Simulation summary

[RPBE] Σ9 (221)[1-10] STGB in fcc Au (remark: not checked against measurements): interfacial work of separation = 0.94 J m-2
[r2SCAN+rVV10] short-circuited metal-ferroelectric-metal capacitor of P4mm BaTiO3(001) with RuO2-terminated SrRuO3(001) as the metal, 21 cation planes thick, ending in BaO, cubic perovskite SrRuO3 strained to fit the film, abrupt single-domain model, planes counted from the interface that the polarization points away from (remark: not checked against measurements): N(E_F) in cation plane 7 = 7.5e-07 per eV per cation, N(E_F) in cation plane 8 = 2.5e-06 per eV per cation, N(E_F) in cation plane 9 = 3.9e-08 per eV per cation, N(E_F) in cation plane 10 = 7.2e-08 per eV per cation, N(E_F) in cation plane 11 = 8.7e-09 per eV per cation, N(E_F) in cation plane 12 = 1e-06 per eV per cation
[ωB97M-V with measured sublimation enthalpies] overall reaction Ru(PF3)5(g) + 15 CH3CH2OH(g) → Ru(s) + 15 CH3CHO(g) + 5 PH3(g) + 15 HF(g) (remark: this method missed its lab check): Δ_rH(298 K) = 20.91 eV
[B3LYP-D4/C-PCM] the second transition state in the aqueous cleavage of the Si-H bond of Si(GeH3)(OH)2-H (a cluster model of SiGe) by OH⁻, 3 further explicit waters, etchant at 1 mol/L, associative path; at this point: Si-H breaks and H transfer: distance between the central Si and the leaving H = 2.273 Å, magnitude of the imaginary vibrational frequency = 338 1/cm
[ωB97M-V//r2SCAN+rVV10] YF3(010), reaction Y* + 3 F* + 3 Hhfac(g) → Y vacancy + Y(hfac)3(g) + 3 HF(g) at a top Y atom (originally bonded to 8 F), 1.66 nm² cell (remark: r2SCAN+rVV10 missed its lab check on which materials etch): overall energy of reaction per atom etched = 4.65 eV
[RPBE//rev-vdW-DF2] the reaction Ta(NH)Br* → TaNBr* + H* on N-terminated ε-TaN(10-11) (remark: this method puts whole depositions too far uphill): Δ_rE for separately adsorbed species = -0.51 eV
[harmonic transition-state theory on r2SCAN+rVV10//rev-vdW-DF2] the reaction CF2* → CF* + F* on Rh(211) (remark: the same calculation in rev-vdW-DF2 missed its lab check on barriers; the slab's lower magnetic state isn't used): log10 of the forward rate coefficient in s⁻¹ at 200 °C = 7.3, log10 of the forward rate coefficient in s⁻¹ at 300 °C = 8.2, log10 of the forward rate coefficient in s⁻¹ at 400 °C = 8.9, common logarithm of the rate constant of the back reaction in s⁻¹ per site, at 300 °C and unit coverages = -0.6
[DD-PBE0] substitutional chlorine impurity (Cl_O) in amorphous InGaZnO4 prepared by melt quenching at 270 K/ps, O site, originally CN = 4 with r(Zn–O) = 1.87, 1.98 Å and r(In–O) = 2.08, 2.22 Å (remark: a learned potential made the glass; not checked against measurements; one site in one model; includes a lasting rearrangement of the glass): energy of the oxygen vacancy filling reaction with half a molecule of Cl2 (defect charge 0 unfilled and +1 filled, Fermi level at the conduction band minimum, negative if favoured) = -1.72 eV, energy of the oxygen vacancy filling reaction with half a molecule of Cl2 (defect charge +2 unfilled and +1 filled, Fermi level at the conduction band minimum, negative if favoured) = -3.28 eV
[r2SCAN-D4/SMD//B3LYP-D4 with no outer waters] the aqueous conversion of [Fe(C6H4O2)(H2O)4] (octahedral, quintet, ligand bound by 2 phenolic O) to [Fe(C6H5O2)(OH)(H2O)2] (trigonal bipyramidal, quintet, ligand bound by 1 phenolic O and 1 phenolic OH, protonated at coordinated phenolic O), balanced by liquid water; ligand, in any protonation state: catecholate (remark: not checked against measurements): change in standard Gibbs free energy at 25 °C = 10.9 kJ mol⁻¹
[PBEsol] bcc Mo(110)/fcc Al(111) interface, listed from the bottom up, strained by up to 1.7%, each crystal's close-packed rows turned from the last one's by 12° (remark: the same calculation in r2SCAN missed its lab check; an idealized interface): work of adhesion of Al on Mo = 4.00 J m-2
[r2SCAN+rVV10 on rescaled rev-vdW-DF2 geometries] substitutional Mg on the Si site 3.5 Å below the Ni-terminated δ-Ni2Si(100) surface, indexed with b < a < c (remark: the same calculation in rev-vdW-DF2 missed its lab check on pure metals; the clean slab may be magnetic): substitution energy of Mg for Si relative to bulk Mg and bulk Si = 1.62 eV
[ωB97M-V//ωB97X-D3(BJ)] the gas-phase reaction Si(CH3)3(OCH3) + HOSiH2OSiH2OH → Si(CH3)3(OSiH2OSiH2OH) + CH3OH, second reactant: a molecular model of a pair of neighbouring silanols; surface modeled: silica (remark: not checked against measurements): heat of reaction ΔH at 298 K = -21.6 kJ mol⁻¹, Gibbs free energy change for the reaction at 100 °C and 1 bar = -12.4 kJ mol⁻¹, Gibbs free energy change for the reaction at 200 °C and 1 bar = -9.5 kJ mol⁻¹, Gibbs free energy change for the reaction at 300 °C and 1 bar = -6.6 kJ mol⁻¹, Gibbs free energy change for the reaction at 400 °C and 1 bar = -3.6 kJ mol⁻¹
[PBEsol] a-SiO2 with 4.1 surface OH sites per nm², band of the umbrella of CH3 bonded to Si (2 modes per cell) at the reacting site after the step O-H* + SiMe3Cl → O-SiMe2Cl* + CH4, 1.5 nm² supercell (remark: such values missed their lab check in r2SCAN+rVV10; one small patch, and a learned potential made the glass; the product may have lower forms): intensity-weighted mean harmonic frequency = 1222 1/cm
[RPBE] the (110) twin boundary in C54 TiSi2, with a the shortest axis and c the longest (remark: not checked against measurements; a lower structure may exist): interfacial work of separation = 2.73 J m-2
[HSE06] interstitial O in amorphous In-Ga-Zn oxide (In:Ga:Zn = 3:1:2), at a site where it rests at charge 0 as a peroxide ion, with O bonded to Ga at 1.89 Å, In at 2.25 Å, and O bonded to In at 2.29 Å, In at 2.31 Å, Fermi level at the conduction band minimum, against ½O2 (remark: a learned potential made the glass; not checked against measurements, and a related check on crystals missed; a single hole may be bound too weakly; one site in one model; a lower form of another sort isn't counted): formation energy in charge state -1 = 0.93 eV
[r2SCAN-D4//ωB97X-D3(BJ)] gas-phase ion-pair dissociation e⁻ + ReOF2 → ReOF⁺ + F⁻ + e⁻ (remark: not checked against measurements): 0 K thermochemical limit for the reaction = 11.35 eV
[r2SCAN] additional gold atom in the amorphous As2Se3 matrix, q = -1, average of the lowest-energy sites of the cells (remark: this method missed its lab check; a learned potential made the glass; the guest binds to a flaw of the glass in some cells): d_min(Au–X), X = any neighbouring atom = 2.42 Å
[ωB97X-D3(BJ)] gaseous TiBr3, name: titanium tribromide: vibrational wavenumber in the harmonic approximation (mode 1 out of 6, lowest first) = 64 1/cm, vibrational wavenumber in the harmonic approximation (mode 2 out of 6, lowest first) = 64 1/cm, vibrational wavenumber in the harmonic approximation (mode 3 out of 6, lowest first) = 72 1/cm, vibrational wavenumber in the harmonic approximation (mode 4 out of 6, lowest first) = 232 1/cm, vibrational wavenumber in the harmonic approximation (mode 5 out of 6, lowest first) = 415 1/cm, vibrational wavenumber in the harmonic approximation (mode 6 out of 6, lowest first) = 415 1/cm
[LAK on r2SCAN geometries] In-Ga-Zn oxide (amorphous, 5:1:3 metal atomic ratio), O atom (bonded to 2 In, 1 Ga and 1 Zn; 2.79 Å from the defect) at interstitial H (charge -1; as a hydroxyl; nearest metals Zn at 2.4 Å, Zn at 2.4 Å, In at 2.7 Å, In at 2.7 Å and Ga at 2.7 Å) (remark: such values missed their lab check; a learned potential made the glass; it may ionize in a larger cell; metals trap two of the electrons, and in HSE06 such forms are almost never as stable as charge +1; the sign means little, as η is near 1): electric quadrupole coupling constant C_Q of the O-17 nucleus = -1.36 MHz
[ωB97M-V//ωB97X-D3(BJ)] gas-phase dissociation GeHMeCl⁺ → GeHMe⁺ + Cl (remark: not checked against measurements): energy change on dissociation at 0 K = 4.04 eV
[RPBE-D3//r2SCAN+rVV10] CO on Si(100)-(2×1) where every dimer carries one NH2 on one atom and one H on the other, the NH2 always on the same side of the row, 0.85 intact molecules per nm² (remark: not checked against measurements; at best metastable, as a reacted form is lower in r2SCAN+rVV10): electronic adsorption energy ΔE_ads, exothermic negative = -0.15 eV
[HSE06] β-silicon nitride [P63/m], vanadium atom occupying a Si lattice site, spin state with total moment 2 μB for defect charge -1 and 3 μB for defect charge -2 (remark: such values missed their lab check): ΔE_rel at q = -1, initial geometry q = -2 = 0.73 eV, Huang–Rhys S of the final charge state -1 after a vertical transition at the geometry of charge state -2 = 9.8, accepting-mode phonon energy ħΩ for charge state -1, along the -1/-2 configuration coordinate = 63 meV, ΔE_rel at q = -2, initial geometry q = -1 = 0.68 eV, Huang–Rhys S of the final charge state -2 after a vertical transition at the geometry of charge state -1 = 9.7, accepting-mode phonon energy ħΩ for charge state -2, along the -1/-2 configuration coordinate = 58 meV
[r2SCAN on HSE06 geometries] monoclinic hafnium oxide [P21/c], vacancy–In complex (v_O–In_Hf), charge -2, spin 1/2, on the O site with 3 Hf at a mean 2.08 Å, about C1 symmetry, nucleus: In with 3 O at 2.17 to 2.36 Å, part of the defect, 3.06 Å from the atom with the most spin (remark: the isotropic part lacks core polarization): isotropic part of the ¹¹⁵In hyperfine interaction = -249 MHz, axial hyperfine parameter b for indium-115 (with A∥ = a + 2b) = 17.4 MHz
[PBEsol + Boltzmann transport with a constant mean free path] CsCl-type CaPd [Pm-3m], r2SCAN structure (remark: not checked against measurements): transverse Lorentz-force magnetoresistance Δρ/ρ (mean over three axes, B × MFP = 100 T nm) = 1.1 %, transverse Lorentz-force magnetoresistance Δρ/ρ (mean over three axes, B × MFP = 1000 T nm) = 39 %, orbital LMR at B × MFP = 100 T nm (mean of three axes) = 0.048 %, orbital LMR at B × MFP = 1000 T nm (mean of three axes) = 0.59 %